First-principles data

1. proton bound to O at the head-to-tail 90° domain wall on (011) in polar orthorhombic (Pca21) Hf0.5Zr0.5O2, a twin that exchanges b and c, by the operation (a,c,b), cations ordered in planes that alternate along a, charge +1, defect at (0.25, 0.75, 0.75) of the non-polar parent's cell, 3-fold O site, one defect per 75 Å² of wall: HSE06 on r2SCAN+rVV10 geometries (remark: not checked against measurements; the periodic cell distorts the wall's potential step; uncorrected for its images' field, which can attract the wall) magnitude of the defect energy difference between the two domains 0.001 eV
2. substitutional Al_Hf defect at the (010) 180° domain wall of Pca2_1 HfO₂, tetragonal pattern kept, polar layers in register, -1% biaxial strain transverse to the polar axis, charge -1, defect at (0, 0, 0) (non-polar parent cell), 1 defect per 53 Å² of wall: r2SCAN on r2SCAN+rVV10 geometries (remark: not checked against measurements; uncorrected for its images' field, which can attract the wall) magnitude of the defect energy difference between the two domains 0.001 eV